Task: estimate the r²SCAN+U result for Fe7Si4O16 [P21/c, #14].
Answer: hole mass (along b) 38 m_e

Q: What does r²SCAN+U give for Bi2FePdO6 [P21/c, #14]?
A: The hole mass (along a) is 0.73 m_e, the hole mass (along b) is 0.90 m_e and the hole mass (normal to the ab plane) is 33 m_e.

Q: What does r²SCAN give for LiTlY2S4 [Cmcm, #63]?
A: The hole mass (along a) is 0.51 m_e, the hole mass (along b) is 0.87 m_e and the hole mass (along c) is 2.0 m_e.

Q: What does r²SCAN+rVV10 give for KPuCl6 [C2/m, #12]?
A: The hole mass (at 11° from a) is 3.0 m_e, the hole mass (along b) is 3.1 m_e and the hole mass (at 11° from the normal to the ab plane) is 4.3 m_e.

Q: What does r²SCAN+U give for K3TiV2O8 [C2/m]?
A: The hole mass (along a) is 3.1 m_e, the hole mass (along c) is 11 m_e and the hole mass (along b) is 11 m_e.

Q: What does r²SCAN+rVV10 give for C10H8N8Pt [C2/c]?
A: The hole mass (along c) is 17 m_e, the hole mass (along b) is 26 m_e and the hole mass (normal to the bc plane) is 37 m_e.

Task: estimate the r²SCAN result for Ba4Ru3TaO12 [R-3m, #166].
Answer: hole mass (in the ab plane) 4.9 m_e

Task: estimate the r²SCAN+U result for Mn2(AsO4)(OH) [Pnnm].
Answer: hole mass (along b) 4.0 m_e, hole mass (along c) 7.7 m_e and hole mass (along a) 16 m_e

Q: What does r²SCAN give for ytterbium fluoride selenite (Yb(SeO3)F) [P21/c, #14]?
A: The hole mass (at 25° from the normal to the ab plane) is 1.4 m_e, the hole mass (at 25° from a) is 7.1 m_e and the hole mass (along b) is 8.0 m_e.

Q: What does r²SCAN give for Ruddlesden–Popper Ho2Ti2O5S2?
A: The hole mass (in the ab plane) is 0.52 m_e.

Q: What does r²SCAN+U+rVV10 give for Rb2InTiI6 [P-1, #2]?
A: The hole mass (at 21° from a) is 0.36 m_e, the hole mass (at 2° from [1−1−1]) is 0.93 m_e and the hole mass (at 21° from [11−1]) is 2.9 m_e.

Task: estimate the r²SCAN result for K2ZrRe2N6 [C2/m].
Answer: hole mass (along b) 1.1 m_e, hole mass (along a) 1.5 m_e and hole mass (normal to the ab plane) 11 m_e

Task: estimate the r²SCAN+rVV10 result for CaY2Se4 [Imma, #74].
Answer: hole mass (along b) 0.57 m_e, hole mass (along c) 1.1 m_e and hole mass (along a) 2.2 m_e

Q: What does r²SCAN give for Li4GaRh3O8 [R-3m, #166]?
A: The hole mass (in the ab plane) is 2.2 m_e and the hole mass (along c) is 4.5 m_e.

Task: estimate the r²SCAN result for CaB4S7 [Pmn21].
Answer: hole mass (along c) 1.4 m_e, hole mass (along b) 2.2 m_e and hole mass (along a) 2.8 m_e

Q: What does r²SCAN+rVV10 give for Al2GeCl8 [C2/m, #12]?
A: The hole mass (normal to the bc plane) is 2.2 m_e, the hole mass (along b) is 7.8 m_e and the hole mass (along c) is 16 m_e.

Q: What does r²SCAN+rVV10 give for SrYAuTeSe2 [Cmcm, #63]?
A: The hole mass (along a) is 0.21 m_e, the hole mass (along c) is 0.94 m_e and the hole mass (along b) is 7.7 m_e.

Q: What does r²SCAN+rVV10 give for C18H15NO5 [Cc, #9]?
A: The hole mass (along c) is 26 m_e.

Task: estimate the r²SCAN result for RbAg(SO4)2 [C2/m, #12].
Answer: hole mass (along b) 1.4 m_e and hole mass (normal to the bc plane) 24 m_e

Q: What does r²SCAN+rVV10 give for CuC6N2H4SCl [Ima2, #46]?
A: The hole mass (along b) is 2.9 m_e and the hole mass (along a) is 13 m_e.

Task: estimate the r²SCAN result for Na3Li3HgCl8 [R-3m, #166].
Answer: hole mass (in the ab plane) 2.1 m_e and hole mass (along c) 3.6 m_e

Q: What does r²SCAN+U+rVV10 give for TlCdVCl6 [C2/c, #15]?
A: The hole mass (at 3° from [10−1]) is 2.7 m_e, the hole mass (along b) is 10 m_e and the hole mass (at 23° from the normal to the bc plane) is 21 m_e.

Task: estimate the r²SCAN+U+rVV10 result for molybdenum(V) fluoride (MoF5) [C2/c, #15].
Answer: hole mass (at 5° from c) 5.4 m_e and hole mass (at 5° from the normal to the bc plane) 39 m_e

Q: What does r²SCAN give for CsTlCuF6 [Imma, #74]?
A: The hole mass (along c) is 1.8 m_e and the hole mass (along b) is 2.6 m_e.